Relaxed structures from a DFT study of these cases:
- H2 adsorbed on a full inhibitor layer of 1,3-dimethylimidazol-2-ylidene (bound by IMe → C5H7N2* + ½ H2; 3.4 per nm²) on bare W(110)
- the reaction C5H7N2* + H2 → IMe + H* at a full inhibitor layer of 1,3-dimethylimidazol-2-ylidene (bound by IMe → C5H7N2* + ½ H2; 3.4 per nm²) on bare W(110)

They can include metastable forms and reference structures, such as a clean host or a free molecule. Learned potentials proposed many of the starting structures, and made any amorphous part.

A slab (C25H37N10W84), relaxed in r2SCAN+rVV10 with the first 42 atoms held:
156
Lattice="12.9382 0 0 -5.9863 11.47 0 0 0 27.5" pbc="T T F"
W 3.862 0.273 6
W 11.586 0.819 6
W 6.373 1.365 6
W 1.159 1.912 6
W 8.883 2.458 6
W 3.669 3.004 6
W -1.545 3.55 6
W 6.179 4.096 6
W 0.965 4.643 6
W 8.69 5.189 6
W 3.476 5.735 6
W -1.738 6.281 6
W 5.986 6.827 6
W 0.772 7.374 6
W 8.497 7.92 6
W 3.283 8.466 6
W -1.931 9.012 6
W 5.793 9.558 6
W 0.579 10.104 6
W -4.635 10.651 6
W 3.09 11.197 6
W 0 0 8.235
W 7.724 0.546 8.235
W 2.51 1.092 8.235
W 10.235 1.639 8.235
W 5.021 2.185 8.235
W -0.193 2.731 8.235
W 7.531 3.277 8.235
W 2.317 3.823 8.235
W 10.042 4.37 8.235
W 4.828 4.916 8.235
W -0.386 5.462 8.235
W 7.338 6.008 8.235
W 2.124 6.554 8.235
W -3.09 7.101 8.235
W 4.635 7.647 8.235
W -0.579 8.193 8.235
W 7.145 8.739 8.235
W 1.931 9.285 8.235
W -3.283 9.832 8.235
W 4.441 10.378 8.235
W -0.772 10.924 8.235
W 1.159 1.914 10.441
W 8.886 2.466 10.44
W 3.463 5.747 10.439
W -1.732 6.278 10.446
W 5.8 9.569 10.418
W 3.863 0.262 10.484
W 11.6 0.83 10.474
W 6.363 1.36 10.477
W 3.671 3.009 10.48
W -1.55 3.553 10.492
W 6.179 4.103 10.48
W 0.961 4.617 10.483
W 8.683 5.19 10.471
W 5.987 6.834 10.483
W 0.767 7.361 10.489
W 8.503 7.924 10.479
W 3.288 8.477 10.469
W -1.934 9.003 10.485
W 0.585 10.091 10.465
W -4.631 10.655 10.484
W 3.088 11.204 10.475
W 0 0.023 12.608
W 7.689 0.529 12.571
W 2.336 3.85 12.603
W 10.015 4.317 12.577
W 2.15 6.55 12.61
W 4.664 7.645 12.596
W -0.564 8.143 12.609
W 4.441 10.371 12.635
W 2.529 1.144 12.707
W 10.17 1.626 12.733
W 5.065 2.178 12.674
W 7.49 3.274 12.657
W 4.846 4.962 12.724
W 7.4 6.003 12.694
W -3.09 7.088 12.658
W 7.165 8.777 12.699
W 1.979 9.268 12.687
W -3.239 9.841 12.743
W -0.769 10.89 12.669
W -0.215 2.712 12.769
W -0.376 5.443 12.783
C 6.358 2.704 14.617
C 8.775 6.586 14.621
C 3.417 10.076 14.608
C 9.513 1.119 14.744
H 5.417 2.046 14.661
H 7.861 5.903 14.7
H 2.401 9.554 14.72
C -2.21 10.387 14.662
H -1.068 10.427 14.688
C 2.939 1.227 14.834
C 5.469 4.998 14.785
C 7.776 8.84 14.766
H 0.578 0.125 14.936
H 1.923 3.731 14.922
H -1.29 7.802 14.949
C -0.299 2.728 14.993
C -0.455 5.218 14.953
H 5.296 7.77 14.987
H 10.27 3.715 15.099
H 7.026 2.084 15.22
H 9.506 6.027 15.214
H 4.049 9.447 15.24
H 11.781 2.135 15.321
H -2.387 9.5 15.28
N 3.284 11.353 15.319
N 3.36 0.076 15.446
H 0.577 2.238 15.419
N 6.056 3.897 15.381
H 8.541 3.855 15.435
N 8.445 7.787 15.361
H 5.933 10.942 15.421
H 3.692 7.119 15.463
H 0.403 7.965 15.49
N -0.406 4.033 15.637
H 3.542 4.089 15.559
C 2.622 3.545 15.75
C 6.985 11.011 15.706
N 9.386 1.979 15.829
C 9.475 3.418 15.788
N 5.333 5.876 15.848
C 4.746 7.182 15.751
C -0.582 7.579 15.771
N 7.589 9.713 15.824
N 2.872 2.128 15.871
N -0.557 6.155 15.963
H 0.46 10.541 16.084
H 0.135 0.073 16.653
H 2.141 3.91 16.658
C 6.269 4.088 16.722
H 4.852 7.691 16.711
C 8.655 7.999 16.699
H -0.934 8.061 16.684
C 3.075 11.449 16.674
C 3.569 0.257 16.792
H 9.711 3.788 16.788
H 0.346 10.55 16.822
C 9.126 1.291 16.996
C -0.472 4.223 16.996
C 5.829 5.34 17.016
C 8.126 9.218 16.99
C 3.259 1.549 17.065
C -0.561 5.559 17.207
H 6.71 3.328 17.344
H -3.79 7.272 17.322
H 2.884 10.58 17.279
H -2.081 10.93 17.43
H -0.457 3.395 17.685
H 9.018 1.796 17.942
H 5.834 5.893 17.94
H -4.838 9.776 17.91
H 3.278 2.106 17.987
H -0.62 6.132 18.116

A slab (C25H37N10W84), relaxed in r2SCAN+rVV10 with the first 42 atoms held:
156
Lattice="12.9382 0 0 -5.9863 11.47 0 0 0 27.5" pbc="T T F"
W 3.862 0.273 6
W 11.586 0.819 6
W 6.373 1.365 6
W 1.159 1.912 6
W 8.883 2.458 6
W 3.669 3.004 6
W -1.545 3.55 6
W 6.179 4.096 6
W 0.965 4.643 6
W 8.69 5.189 6
W 3.476 5.735 6
W -1.738 6.281 6
W 5.986 6.827 6
W 0.772 7.374 6
W 8.497 7.92 6
W 3.283 8.466 6
W -1.931 9.012 6
W 5.793 9.558 6
W 0.579 10.104 6
W -4.635 10.651 6
W 3.09 11.197 6
W 0 0 8.235
W 7.724 0.546 8.235
W 2.51 1.092 8.235
W 10.235 1.639 8.235
W 5.021 2.185 8.235
W -0.193 2.731 8.235
W 7.531 3.277 8.235
W 2.317 3.823 8.235
W 10.042 4.37 8.235
W 4.828 4.916 8.235
W -0.386 5.462 8.235
W 7.338 6.008 8.235
W 2.124 6.554 8.235
W -3.09 7.101 8.235
W 4.635 7.647 8.235
W -0.579 8.193 8.235
W 7.145 8.739 8.235
W 1.931 9.285 8.235
W -3.283 9.832 8.235
W 4.441 10.378 8.235
W -0.772 10.924 8.235
W 1.16 1.914 10.443
W 8.887 2.465 10.444
W 3.463 5.746 10.439
W -1.732 6.278 10.447
W 5.8 9.57 10.422
W 3.864 0.262 10.484
W 11.601 0.83 10.477
W 6.364 1.36 10.476
W 3.671 3.008 10.48
W -1.55 3.552 10.493
W 6.18 4.103 10.481
W 0.961 4.616 10.483
W 8.683 5.19 10.472
W 5.988 6.836 10.483
W 0.766 7.359 10.486
W 8.503 7.925 10.481
W 3.289 8.477 10.467
W -1.933 9.004 10.486
W 0.584 10.092 10.461
W -4.63 10.655 10.487
W 3.089 11.205 10.476
W 0.001 0.023 12.611
W 7.692 0.532 12.573
W 2.332 3.85 12.607
W 10.014 4.316 12.578
W 2.147 6.548 12.607
W 4.663 7.648 12.595
W -0.564 8.142 12.608
W 4.436 10.372 12.636
W 2.528 1.14 12.705
W 10.175 1.628 12.744
W 5.062 2.18 12.67
W 7.489 3.277 12.662
W 4.843 4.966 12.718
W 7.399 6.004 12.697
W -3.089 7.088 12.657
W 7.167 8.778 12.702
W 1.975 9.259 12.672
W -0.764 10.89 12.668
W -0.215 2.713 12.771
W -0.377 5.444 12.783
W -3.23 9.841 12.752
C 6.339 2.723 14.617
C 8.779 6.586 14.619
C 3.328 10.073 14.573
C 9.452 1.11 14.733
H 5.392 2.074 14.653
H 7.856 5.914 14.698
H 2.35 9.485 14.692
C -2.164 10.396 14.666
H -1.02 10.417 14.703
C 2.952 1.225 14.828
C 5.459 5.02 14.778
C 7.792 8.846 14.765
H 0.584 0.137 14.94
H 1.88 3.695 14.905
C -0.316 2.728 14.999
C -0.457 5.221 14.953
H -1.275 7.814 14.955
H 5.28 7.798 14.981
H 10.243 3.657 15.137
H 6.992 2.098 15.228
H 9.503 6.021 15.214
H 3.994 9.498 15.224
H 11.757 2.142 15.324
H -2.365 9.511 15.281
N 3.093 11.349 15.252
N 3.416 0.094 15.443
H 0.553 2.232 15.433
N 6.037 3.918 15.378
H 3.672 7.136 15.43
N 8.463 7.792 15.357
H 5.949 10.936 15.43
H 8.532 3.885 15.509
H 3.517 4.105 15.459
H 0.425 7.963 15.472
N -0.416 4.037 15.639
C 2.617 3.548 15.707
C 4.722 7.203 15.735
C 7.002 11.015 15.712
N 9.278 1.952 15.826
C 9.446 3.385 15.831
N 5.312 5.899 15.838
C -0.559 7.586 15.768
N 7.619 9.723 15.824
N 2.899 2.141 15.854
N -0.543 6.161 15.962
H 2.168 3.933 16.624
C 2.704 11.439 16.569
H 0.152 0.076 16.659
C 6.228 4.106 16.724
H 4.81 7.711 16.697
C 8.692 8.009 16.691
H -0.896 8.071 16.685
C 3.687 0.306 16.773
H 9.717 3.71 16.838
C 8.814 1.267 16.93
C 3.358 1.595 17.038
C -0.468 4.232 16.999
C 5.788 5.358 17.013
C -4.767 9.232 16.984
H 2.382 10.575 17.125
C -0.542 5.569 17.207
H -3.751 7.281 17.311
H 6.652 3.342 17.353
H -1.906 11 17.407
H -0.456 3.405 17.689
H 8.623 1.762 17.868
H 3.406 2.171 17.947
H 5.777 5.908 17.939
H -4.779 9.795 17.902
H -0.589 6.148 18.114
H -2.248 8.826 18.824
H -1.804 8.801 19.42

A slab (C25H35N10W84), relaxed in r2SCAN+rVV10 with the first 42 atoms held:
154
Lattice="12.9382 0 0 -5.9863 11.47 0 0 0 27.5" pbc="T T F"
W 3.862 0.273 6
W 11.586 0.819 6
W 6.373 1.365 6
W 1.159 1.912 6
W 8.883 2.458 6
W 3.669 3.004 6
W -1.545 3.55 6
W 6.179 4.096 6
W 0.965 4.643 6
W 8.69 5.189 6
W 3.476 5.735 6
W -1.738 6.281 6
W 5.986 6.827 6
W 0.772 7.374 6
W 8.497 7.92 6
W 3.283 8.466 6
W -1.931 9.012 6
W 5.793 9.558 6
W 0.579 10.104 6
W -4.635 10.651 6
W 3.09 11.197 6
W 0 0 8.235
W 7.724 0.546 8.235
W 2.51 1.092 8.235
W 10.235 1.639 8.235
W 5.021 2.185 8.235
W -0.193 2.731 8.235
W 7.531 3.277 8.235
W 2.317 3.823 8.235
W 10.042 4.37 8.235
W 4.828 4.916 8.235
W -0.386 5.462 8.235
W 7.338 6.008 8.235
W 2.124 6.554 8.235
W -3.09 7.101 8.235
W 4.635 7.647 8.235
W -0.579 8.193 8.235
W 7.145 8.739 8.235
W 1.931 9.285 8.235
W -3.283 9.832 8.235
W 4.441 10.378 8.235
W -0.772 10.924 8.235
W 1.158 1.915 10.442
W 8.888 2.462 10.445
W 3.462 5.745 10.438
W -1.733 6.277 10.449
W 5.802 9.569 10.424
W 3.867 0.269 10.481
W 11.602 0.828 10.477
W 6.365 1.359 10.477
W 3.67 3.008 10.48
W -1.551 3.552 10.494
W 6.178 4.101 10.48
W 0.959 4.618 10.485
W 8.683 5.19 10.474
W 5.988 6.835 10.483
W 0.764 7.36 10.488
W 8.504 7.922 10.481
W 3.29 8.476 10.468
W -1.931 9.006 10.485
W 0.592 10.093 10.455
W -4.628 10.655 10.487
W 3.09 11.204 10.476
W 0.002 0.019 12.615
W 7.69 0.526 12.575
W 2.329 3.852 12.608
W 10.013 4.317 12.579
W 2.143 6.548 12.607
W 4.66 7.644 12.596
W -0.567 8.14 12.608
W 4.433 10.369 12.635
W 2.526 1.132 12.699
W 10.178 1.624 12.74
W 5.057 2.177 12.674
W 7.488 3.274 12.659
W 4.841 4.965 12.716
W 7.397 6.001 12.696
W -3.1 7.083 12.668
W 7.159 8.775 12.705
W 1.968 9.263 12.672
W -3.22 9.823 12.697
W -0.777 10.889 12.686
W -0.213 2.711 12.767
W -0.384 5.443 12.792
C 6.359 2.724 14.615
C 8.741 6.572 14.635
C 3.327 10.067 14.574
C -1.95 10.439 14.645
C 9.455 1.104 14.729
H 5.424 2.068 14.658
H 7.845 5.869 14.705
H 2.346 9.486 14.693
C 3.106 1.255 14.783
C 5.459 5.014 14.776
C 7.707 8.808 14.792
H -2.833 9.732 14.751
H 1.888 3.646 14.887
H 0.602 0.117 14.971
C -0.297 2.705 14.994
C -0.486 5.196 14.964
H -1.448 7.759 15.023
H 5.252 7.789 14.972
H 10.256 3.653 15.128
H 7.022 2.107 15.225
H 9.482 6.024 15.225
H 3.991 9.487 15.223
H -1.177 9.918 15.213
H 11.782 2.11 15.32
N 3.104 11.345 15.255
N 3.716 0.174 15.381
H 0.58 2.212 15.419
N 6.046 3.917 15.377
H 3.655 7.113 15.443
N 8.381 7.76 15.383
H 5.926 10.947 15.36
H 8.544 3.878 15.5
H 3.479 4.189 15.464
H 0.257 7.972 15.49
N -0.408 4.008 15.642
C 2.63 3.551 15.694
C 4.708 7.192 15.734
C 6.962 11.001 15.706
N 9.296 1.948 15.824
N 3.029 2.171 15.819
C 9.46 3.382 15.823
N 5.313 5.895 15.836
C -0.702 7.548 15.809
N 7.54 9.693 15.841
N -0.611 6.123 15.982
H 2.14 3.88 16.612
C 2.741 11.435 16.579
H 0.061 0.05 16.663
C 4.022 0.416 16.697
C 6.247 4.111 16.72
H 4.803 7.705 16.693
H -1.03 8.002 16.746
C 8.638 7.997 16.71
H 9.732 3.71 16.829
C 8.855 1.263 16.937
C 3.601 1.676 16.972
C -0.467 4.188 17.002
C 5.8 5.361 17.009
C 8.123 9.221 16.997
H 2.438 10.569 17.142
C -0.59 5.519 17.222
H 6.68 3.351 17.347
H -3.788 7.28 17.329
H -1.48 11.15 17.316
H -0.425 3.357 17.685
H 8.682 1.759 17.878
H 3.67 2.267 17.869
H 5.793 5.914 17.933
H -4.813 9.794 17.909
H -0.657 6.087 18.134

A slab (C20H29N8W84), relaxed in r2SCAN+rVV10 with the first 42 atoms held:
141
Lattice="12.9382 0 0 -5.9863 11.47 0 0 0 27.5" pbc="T T F"
W 3.862 0.273 6
W 11.586 0.819 6
W 6.373 1.365 6
W 1.159 1.912 6
W 8.883 2.458 6
W 3.669 3.004 6
W -1.545 3.55 6
W 6.179 4.096 6
W 0.965 4.643 6
W 8.69 5.189 6
W 3.476 5.735 6
W -1.738 6.281 6
W 5.986 6.827 6
W 0.772 7.374 6
W 8.497 7.92 6
W 3.283 8.466 6
W -1.931 9.012 6
W 5.793 9.558 6
W 0.579 10.104 6
W -4.635 10.651 6
W 3.09 11.197 6
W 0 0 8.235
W 7.724 0.546 8.235
W 2.51 1.092 8.235
W 10.235 1.639 8.235
W 5.021 2.185 8.235
W -0.193 2.731 8.235
W 7.531 3.277 8.235
W 2.317 3.823 8.235
W 10.042 4.37 8.235
W 4.828 4.916 8.235
W -0.386 5.462 8.235
W 7.338 6.008 8.235
W 2.124 6.554 8.235
W -3.09 7.101 8.235
W 4.635 7.647 8.235
W -0.579 8.193 8.235
W 7.145 8.739 8.235
W 1.931 9.285 8.235
W -3.283 9.832 8.235
W 4.441 10.378 8.235
W -0.772 10.924 8.235
W -1.744 6.283 10.444
W 5.796 9.562 10.424
W 3.86 0.28 10.478
W 11.6 0.817 10.473
W 6.38 1.371 10.476
W 1.166 1.921 10.468
W 8.893 2.461 10.453
W 3.685 3.023 10.468
W -1.55 3.549 10.493
W 6.183 4.103 10.479
W 0.965 4.63 10.474
W 8.686 5.187 10.479
W 3.453 5.737 10.455
W 5.981 6.83 10.485
W 0.759 7.365 10.48
W 8.497 7.909 10.476
W 3.28 8.473 10.475
W -1.935 9.009 10.485
W 0.581 10.101 10.473
W -4.633 10.635 10.474
W 3.103 11.208 10.476
W -0.002 0.01 12.617
W 7.695 0.561 12.597
W 2.568 1.047 12.597
W 10.048 4.312 12.602
W 2.116 6.543 12.619
W 4.65 7.632 12.599
W -0.579 8.208 12.636
W -3.264 9.833 12.65
W 4.435 10.364 12.642
W 5.034 2.193 12.651
W -0.151 2.704 12.684
W 7.495 3.283 12.67
W 2.312 3.814 12.679
W 4.813 4.947 12.738
W -0.401 5.485 12.717
W 7.393 5.992 12.695
W -3.109 7.091 12.667
W 7.13 8.768 12.694
W 1.973 9.235 12.664
W -0.743 10.896 12.688
W 10.216 1.621 12.766
H 0.559 11.379 13.96
H 5.387 2.062 14.641
C 6.342 2.704 14.605
C 1.175 3.273 14.604
C 8.701 6.595 14.632
C 3.351 10.067 14.589
H 0.2 2.656 14.668
H 7.794 5.908 14.721
H 2.363 9.507 14.717
C 9.587 1.093 14.783
C 5.365 4.951 14.825
C 0.223 5.54 14.789
C 7.731 8.859 14.764
H 0.638 0.199 14.992
H 5.193 7.73 15.054
H 0.03 8.393 15.118
H 6.999 2.072 15.21
H 1.856 2.653 15.195
H 9.442 6.043 15.216
H 4.017 9.46 15.209
H 9.086 3.878 15.259
N 0.921 4.488 15.348
H -1.545 7.602 15.342
H 5.959 10.979 15.255
N 3.197 11.343 15.296
N 6.035 3.887 15.381
N 8.382 7.802 15.364
H 10.804 3.508 15.489
H 3.588 7.047 15.478
C 6.968 11.048 15.671
N 0.108 6.424 15.843
C 4.633 7.123 15.793
C -0.543 7.705 15.767
N 7.559 9.745 15.809
N 9.486 1.928 15.882
C 9.802 3.336 15.893
N 5.234 5.822 15.885
H -0.018 0.072 16.643
C 2.85 11.434 16.623
C 6.319 4.096 16.707
C 1.242 4.724 16.66
C 8.599 8.025 16.7
H 4.701 7.616 16.764
H -0.607 8.144 16.763
H 9.741 3.702 16.919
C 9.026 1.253 16.994
C 5.829 5.323 17.023
C 0.742 5.948 16.97
C 8.096 9.256 16.978
H 2.504 10.58 17.179
H 6.825 3.358 17.305
H 1.797 4.016 17.251
H 9.087 7.303 17.33
H 8.889 1.743 17.943
H 5.851 5.878 17.945
H 0.78 6.514 17.885
H -4.852 9.824 17.892

A slab (C25H35N10W84), relaxed in r2SCAN+rVV10 with the first 42 atoms held:
154
Lattice="12.9382 0 0 -5.9863 11.47 0 0 0 27.5" pbc="T T F"
W 3.862 0.273 6
W 11.586 0.819 6
W 6.373 1.365 6
W 1.159 1.912 6
W 8.883 2.458 6
W 3.669 3.004 6
W -1.545 3.55 6
W 6.179 4.096 6
W 0.965 4.643 6
W 8.69 5.189 6
W 3.476 5.735 6
W -1.738 6.281 6
W 5.986 6.827 6
W 0.772 7.374 6
W 8.497 7.92 6
W 3.283 8.466 6
W -1.931 9.012 6
W 5.793 9.558 6
W 0.579 10.104 6
W -4.635 10.651 6
W 3.09 11.197 6
W 0 0 8.235
W 7.724 0.546 8.235
W 2.51 1.092 8.235
W 10.235 1.639 8.235
W 5.021 2.185 8.235
W -0.193 2.731 8.235
W 7.531 3.277 8.235
W 2.317 3.823 8.235
W 10.042 4.37 8.235
W 4.828 4.916 8.235
W -0.386 5.462 8.235
W 7.338 6.008 8.235
W 2.124 6.554 8.235
W -3.09 7.101 8.235
W 4.635 7.647 8.235
W -0.579 8.193 8.235
W 7.145 8.739 8.235
W 1.931 9.285 8.235
W -3.283 9.832 8.235
W 4.441 10.378 8.235
W -0.772 10.924 8.235
W 1.16 1.914 10.443
W 8.887 2.464 10.444
W 3.464 5.746 10.439
W -1.732 6.278 10.447
W 5.8 9.57 10.422
W 3.864 0.262 10.484
W 11.6 0.829 10.477
W 6.364 1.36 10.476
W 3.671 3.008 10.48
W -1.551 3.552 10.493
W 6.18 4.103 10.481
W 0.961 4.616 10.483
W 8.683 5.19 10.472
W 5.988 6.836 10.483
W 0.766 7.358 10.486
W 8.503 7.925 10.481
W 3.289 8.477 10.467
W -1.933 9.004 10.486
W 0.585 10.092 10.461
W -4.63 10.655 10.487
W 3.089 11.205 10.476
W 0 0.022 12.611
W 7.691 0.532 12.572
W 2.333 3.85 12.607
W 10.014 4.315 12.578
W 2.147 6.548 12.608
W 4.664 7.648 12.595
W -0.564 8.141 12.608
W 4.436 10.372 12.636
W 2.528 1.14 12.706
W 10.175 1.627 12.744
W 5.063 2.181 12.67
W 7.489 3.277 12.661
W 4.843 4.966 12.718
W 7.4 6.004 12.697
W -3.089 7.088 12.656
W 7.167 8.778 12.702
W 1.975 9.259 12.672
W -0.764 10.89 12.667
W -0.215 2.713 12.77
W -0.378 5.443 12.784
W -3.23 9.841 12.752
C 6.341 2.723 14.616
C 8.782 6.587 14.62
C 3.329 10.072 14.574
C 9.454 1.109 14.734
H 5.393 2.074 14.652
H 7.859 5.916 14.7
H 2.351 9.486 14.694
C -2.166 10.395 14.666
H -1.022 10.417 14.704
C 2.952 1.225 14.829
C 5.461 5.02 14.777
C 7.792 8.846 14.765
H 0.582 0.137 14.941
H 1.882 3.696 14.907
C -0.313 2.726 14.998
C -0.462 5.218 14.954
H -1.29 7.805 14.957
H 5.285 7.799 14.981
H 10.243 3.657 15.134
H 6.993 2.098 15.227
H 9.506 6.021 15.215
H 3.995 9.496 15.224
H 11.76 2.138 15.323
H -2.367 9.51 15.28
N 3.097 11.349 15.254
N 3.414 0.092 15.444
H 0.556 2.23 15.431
N 6.038 3.918 15.378
H 3.676 7.137 15.429
N 8.466 7.794 15.357
H 5.946 10.931 15.423
H 8.533 3.884 15.512
H 3.521 4.103 15.46
H 0.406 7.967 15.484
N -0.414 4.033 15.639
C 2.62 3.548 15.709
C 4.726 7.204 15.735
C 6.998 11.013 15.709
N 9.281 1.952 15.827
C 9.448 3.385 15.831
N 5.314 5.899 15.837
C -0.577 7.582 15.774
N 7.618 9.723 15.823
N 2.899 2.14 15.855
N -0.551 6.157 15.965
H 2.172 3.933 16.627
C 2.712 11.439 16.572
H 0.141 0.073 16.658
C 6.23 4.106 16.723
H 4.813 7.711 16.697
C 8.696 8.014 16.691
H -0.923 8.062 16.69
C 3.683 0.303 16.774
H 9.723 3.71 16.837
C 8.821 1.267 16.932
C 3.355 1.592 17.04
C -0.466 4.226 16.999
C 5.791 5.359 17.012
C -4.766 9.234 16.982
H 2.392 10.574 17.128
C -0.546 5.562 17.209
H -3.74 7.29 17.311
H 6.653 3.342 17.351
H -1.915 10.995 17.409
H -0.448 3.399 17.689
H 8.631 1.761 17.87
H 3.403 2.168 17.949
H 5.781 5.908 17.938
H -4.776 9.799 17.899
H -0.593 6.139 18.117

A slab (C20H29N8W84), relaxed in r2SCAN+rVV10 with the first 42 atoms held:
141
Lattice="12.9382 0 0 -5.9863 11.47 0 0 0 27.5" pbc="T T F"
W 3.862 0.273 6
W 11.586 0.819 6
W 6.373 1.365 6
W 1.159 1.912 6
W 8.883 2.458 6
W 3.669 3.004 6
W -1.545 3.55 6
W 6.179 4.096 6
W 0.965 4.643 6
W 8.69 5.189 6
W 3.476 5.735 6
W -1.738 6.281 6
W 5.986 6.827 6
W 0.772 7.374 6
W 8.497 7.92 6
W 3.283 8.466 6
W -1.931 9.012 6
W 5.793 9.558 6
W 0.579 10.104 6
W -4.635 10.651 6
W 3.09 11.197 6
W 0 0 8.235
W 7.724 0.546 8.235
W 2.51 1.092 8.235
W 10.235 1.639 8.235
W 5.021 2.185 8.235
W -0.193 2.731 8.235
W 7.531 3.277 8.235
W 2.317 3.823 8.235
W 10.042 4.37 8.235
W 4.828 4.916 8.235
W -0.386 5.462 8.235
W 7.338 6.008 8.235
W 2.124 6.554 8.235
W -3.09 7.101 8.235
W 4.635 7.647 8.235
W -0.579 8.193 8.235
W 7.145 8.739 8.235
W 1.931 9.285 8.235
W -3.283 9.832 8.235
W 4.441 10.378 8.235
W -0.772 10.924 8.235
W 1.154 1.911 10.438
W -1.727 6.281 10.446
W 5.793 9.57 10.427
W 3.862 0.249 10.484
W 11.591 0.832 10.478
W 6.358 1.358 10.48
W 8.882 2.461 10.453
W 3.67 2.991 10.477
W -1.547 3.553 10.492
W 6.18 4.111 10.47
W 0.967 4.617 10.48
W 8.692 5.202 10.459
W 3.48 5.739 10.458
W 5.991 6.849 10.48
W 0.771 7.357 10.484
W 8.505 7.927 10.481
W 3.286 8.475 10.469
W -1.931 9.006 10.482
W 0.586 10.099 10.475
W -4.637 10.654 10.483
W 3.091 11.204 10.482
W 12.92 0.022 12.608
W 7.676 0.606 12.64
W 5.024 2.223 12.644
W 7.515 3.33 12.6
W 2.323 3.834 12.601
W 10.027 4.336 12.571
W 4.861 4.926 12.639
W 2.171 6.541 12.621
W 4.674 7.614 12.613
W -0.553 8.143 12.601
W 4.427 10.366 12.632
W 2.507 1.133 12.698
W 7.389 6.012 12.696
W -3.088 7.096 12.651
W 7.153 8.777 12.708
W 1.978 9.247 12.66
W -3.239 9.845 12.749
W -0.78 10.893 12.689
W 10.149 1.63 12.767
W -0.225 2.718 12.762
W -0.375 5.444 12.782
H 6.023 0.756 13.773
C 8.743 6.585 14.605
C 3.306 10.018 14.557
C 9.265 1.07 14.71
H 7.781 5.953 14.685
H 2.373 9.371 14.684
C -2.191 10.398 14.673
H -1.052 10.366 14.719
C 2.978 1.251 14.81
C 7.793 8.855 14.767
H 0.601 0.149 14.937
H 1.906 3.741 14.898
C -0.536 5.203 14.945
C -0.403 2.71 14.985
H -1.291 7.832 14.951
H 9.437 5.988 15.206
H 4.012 9.465 15.191
N 2.991 11.28 15.225
H 11.687 2.094 15.307
H 9.847 3.68 15.264
H 8.07 3.767 15.31
N 8.468 7.798 15.344
H -2.433 9.524 15.286
N 3.43 0.118 15.433
H 0.488 2.251 15.424
H 3.588 4.122 15.384
H 0.408 7.895 15.491
H 5.974 10.944 15.451
N -0.554 4.014 15.622
C 2.679 3.587 15.669
C 7.03 11.028 15.716
N 8.905 1.897 15.775
N 2.937 2.176 15.828
C 8.956 3.337 15.795
C -0.597 7.564 15.769
N 7.65 9.736 15.821
N -0.645 6.139 15.954
C 2.454 11.343 16.486
H 2.273 3.994 16.598
H 0.191 0.089 16.661
C 8.729 8.02 16.672
H -0.923 8.058 16.686
C 3.704 0.339 16.761
C 8.391 1.182 16.828
H 9.003 3.671 16.834
C 3.389 1.633 17.015
C -0.677 4.201 16.979
C -4.714 9.247 16.969
H 2.154 10.458 17.019
C -0.729 5.538 17.192
H -3.705 7.292 17.285
H -1.891 11.037 17.401
H 8.025 1.665 17.718
H -0.72 3.37 17.662
H 3.449 2.214 17.919
H -4.708 9.81 17.887
H -0.808 6.111 18.1
